Computed values

monoclinic Sn₂In₆Zn in C2/m, #12 by r2SCAN -> mean Bader basin volume (Zn) 18.5 Å³, mean Bader basin volume (In) 26.1 Å³, mean Bader basin volume (Sn) 27.1 Å³